1. dinickel silicide (Pnma, No. 62), unsupported 0.18-nm-thick nanosheet with (010) faces, made, 1 monolayer: PBEsol on rescaled r²SCAN geometries electronic density of states at the Fermi energy, N(E_F) 0.770 states/(eV atom)
2. TiSi (Pnma), free-standing 0.65 nm thick (100) film, 8 atomic layers, both faces Ti-terminated and cut 0.86 Å above the next Si layer: r2SCAN electronic density of states at the Fermi energy, N(E_F) 0.172 states/(eV atom)
3. tungsten (Im-3m, No. 229), phosphorus atoms randomly occupying tungsten lattice sites, c = 3.0/100 per lattice site: r²SCAN on PBEsol geometries electronic density of states at the Fermi energy, N(E_F) 0.40 states/(eV atom)
4. ZrSi2 (Cmcm), randomly placed Si atoms on Zr sites, 2.9 per 100 lattice sites, or 9% of the Zr sites: PBEsol (remark: many defects may have changed form on relaxing) electronic density of states at the Fermi energy, N(E_F) 0.19 states/(eV atom)
5. Au (Fm-3m), free-standing 0.55 nm diameter [110] nanowire, 4 atoms per repeat: PBEsol on rescaled r²SCAN geometries electronic density of states at the Fermi energy, N(E_F) 0.293 states/(eV atom)
6. scandium trialuminide (Pm-3m, No. 221), unsupported 0.71-nm-thick nanosheet with (111) faces, made, 3 layers of atoms, upper face decorated with ordered oxygen adatoms at an areal density of 3.5 nm⁻²: r2SCAN N(E_F) per atom of the conductor 0.491 states/(eV atom)
7. MoP (P-6m2), free-standing 0.84 nm thick (10-10) film, 6 atomic layers, unlike faces with the top one P-terminated, with 9.7 F atoms/nm² adsorbed in an ordered layer on the top face: r2SCAN N(E_F) per atom of the conductor 0.665 states/(eV atom)
8. copper (Fm-3m, No. 225), freestanding 0.75-nm-diameter nanowire oriented along the [100] direction, 14 atoms per period: RPBE on rescaled r²SCAN geometries electronic density of states at the Fermi energy, N(E_F) 0.468 states/(eV atom)